{"formula": "Cs1 S3 V1", "sg": "P-1", "case": "substitutional Ba on the Cs site (Ba_Cs), doped with 16.7% barium", "xc": "DFT (PBEsol)", "density of states within about 0.4 eV of the Fermi level [states/eV per atom]": 0.326, "spin polarisation near the Fermi level [%]": -3.34, "net spin moment of the cell [μB]": 2.905, "largest spin moment on one atom [μB]": 0.773}
{"formula": "Bi2 Pb1 Po4", "sg": "R-3m", "case": "nanosheet, layer count 1", "xc": "SCAN+rVV10", "calculated band gap [eV]": 0.35}
{"formula": "Au1 Rh2 Zr2", "sg": "P4/mbm", "xc": "DFT (r2SCAN)", "volume [Å³ per atom]": 17.9}
{"formula": "Ti4Ta4W3", "sg": "C2/m", "case": "(110) surface, 4.5 Å film", "xc": "PET-OMat-S (machine-learned potential)", "surface energy [J/m²]": 2.28}